Formula & Space group & System & Method & Remark & Result \\
\hline
Ir3 Sc1 Si7 & R$\bar{3}$c, no. 167 & cell and coordinates from the r²SCAN meta-GGA & LAK + Boltzmann transport with a constant relaxation time & the same calculation in r2SCAN missed its lab check on Hall coefficients for a constant mean free path; its Fermi surface is small, so slight doping could change this greatly; the mean Hall coefficient's sign depends on the scattering that is assumed & ordinary weak-field Hall coefficient at 295 K (negative if electron-like) (field along a) 230 ×10⁻¹⁰ m³/C; ordinary weak-field Hall coefficient at 295 K (negative if electron-like) (field along c) 56.4 ×10⁻¹⁰ m³/C; ordinary weak-field Hall coefficient at 295 K (negative if electron-like) (averaged over directions) 172 ×10⁻¹⁰ m³/C \\
clean (110) facet of Mo & - & reaction [C4H9O3P]H* + Ru(EtCp)2 → [C4H9O3P]Ru(EtCp)* + EtCpH (Ru(EtCp)2 = bis(ethylcyclopentadienyl)ruthenium) at a full inhibitor layer of butylphosphonic acid (bound by BuPO3H2 → PC4H10O3* + ½ H2; 5.9 per nm²), 1.54 nm² surface unit cell, gas-phase pressure of 10 Pa & transition-state theory on optB88-vdW//r2SCAN+rVV10 & not checked against measurements; a structure isn't fully relaxed; from a constrained structure, not a true saddle; the final products' energy is unknown; with estimated vibrations & log10 of the net rate per site in s⁻¹, ignoring competing reactions (150 °C) -85.6; log10 of the net rate per site in s⁻¹, ignoring competing reactions (250 °C) -69.5; log10 of the net rate per site in s⁻¹, ignoring competing reactions (350 °C) -58.6 \\
amorphous HfO$_2$ film surface with an areal OH density of 6.7/nm² & - & dichlorobis(cyclopentadienyl)hafnium adsorbed on a full inhibitor layer of butanethiol (bound by BuSH + OH* → C4H9S* + H2O; 3.3 per nm²), less one molecule per cell,, 1.19 nm² surface unit cell, gas-phase pressure of 10 Pa & transition-state theory on ωB97M-V//r2SCAN+rVV10 & not checked against measurements; one patch of a glass that a learned potential made; with estimated vibrations & log10 of the equilibrium fractional coverage by the intact molecule, ignoring reactions (250 °C) -5.5 \\
Si$_3$H$_8$* + Cl* → SiH$_3$SiH$_2$SiH$_2$* + HCl* step on the (111) surface of NiSi with mixed Ni/Si termination & - & - & rev-vdW-DF2 & this method missed its lab check & activation barrier from the separately adsorbed reactants 1.23 eV \\
amorphous oxide of In and Ga in the atomic ratio 2:1 & - & O atom (bonded to 3 In; 2.56 Å from the defect) at an O vacancy holding two H (charge +2; as one H on metal and a hydroxyl; the missing O was bonded to 4 In; nearest metals In at 2.1 Å, In at 2.2 Å, In at 2.3 Å, In at 2.6 Å and In at 3.6 Å) & HSE06 on r2SCAN geometries & such values missed their lab check; a learned potential made the glass & quadrupole coupling C_Q of ¹⁷O 5.84 MHz \\
low-density amorphous InGaZnO$_4$ (4.75 g/cm³) & - & O atom (bonded to 2 Ga and 1 Zn; to 1 In, 2 Ga and 1 Zn without the defect; 2.67 Å from the defect) at interstitial H (charge -1; as a hydroxyl; nearest metals Zn at 2.6 Å, In at 2.7 Å, Ga at 2.7 Å, Zn at 2.8 Å and Ga at 2.9 Å) & HSE06 on r2SCAN geometries & such values missed their lab check; a learned potential made the glass; metals trap two of the electrons, and in HSE06 such forms are almost never as stable as charge +1; includes a lasting rearrangement of the glass & quadrupole coupling C_Q of ¹⁷O 3.55 MHz \\
zincblende BP & F$\bar{4}$3m, no. 216 & ruthenium substituting for boron ($\mathrm{Ru_{B}}$) & r2SCAN with HSE06 band edges & less sure for a partly filled d or f shell & transition level above valence band (+1/0) 1.27 eV; transition level below conduction band (+1/0) 0.69 eV; transition level above valence band (0/-1) 1.76 eV; transition level below conduction band (0/-1) 0.20 eV \\
amorphous In-Ga-Zn oxide (In:Ga:Zn = 3:1:2) & - & In atom (neighbours O at 2.07, 2.09, 2.11, 2.18 and 2.21 Å; nearest metal In at 3.17 Å; 2.94 Å from the defect) at interstitial H (charge +1; as a hydroxyl; nearest metals Zn at 2.2 Å, Ga at 2.5 Å, In at 2.6 Å, In at 2.9 Å and In at 2.9 Å) & LAK ΔSCF on r2SCAN geometries & not checked against measurements; a learned potential made the glass; without the cell's charged background, about 0.2 eV higher per unit of positive charge & core-level In 3d binding-energy shift (relative to its element's mean in the defect-free film) 0.04 eV \\
gaseous PtOCl & - & name: chlorooxoplatinum & PBE0-D3(BJ)//ωB97X-D3(BJ) & a ground state's spin is unsure & electronic energy of the quartet relative to the doublet 0.03 eV \\
(100)-cut slab of θ-Al$_2$O$_3$ (C2/m) with 3 cationic layers and vacuum on both sides & - & bare slab, Miller indices for a 11.8 × 2.9 × 5.6 Å cell & r2SCAN+rVV10 & not checked against measurements & mean cation Bader charge in cation layer 1 (counted from the face with the higher vacuum level) 2.49 e; mean cation Bader charge in cation layer 2 (counted from the face with the higher vacuum level) 2.50 e; mean cation Bader charge in cation layer 3 (counted from the face with the higher vacuum level) 2.50 e \\
reconstructed clean β-Si$_3$N$_4$(0001) surface after replacement of 2.7 N atoms per nm² with 3 Cl each & - & reaction N(surface) + 3/2 Cl2(g) → 3 Cl(surface) + 1/2 N2(g), A = 1.50 nm² per surface cell & r2SCAN+rVV10 & not checked against measurements; a rebuilt layer, which a real surface needn't reach; its edge-sharing tetrahedra may be unusually reactive & mean reaction energy (from zero up to this coverage) -7.27 eV \\
polar orthorhombic (Pca21) Hf0.5Zr0.5O2 with Gd on 12.5% of the cation sites and compensating vacancies on 3.12% of the O sites & - & (111) film at +2% biaxial strain, one quasi-random Hf14Zr14Gd4O62 cell & r2SCAN & not checked against measurements; the polar phase is strongly distorted; 4f levels left out & calculated band gap (counting any defect levels) 4.2 eV \\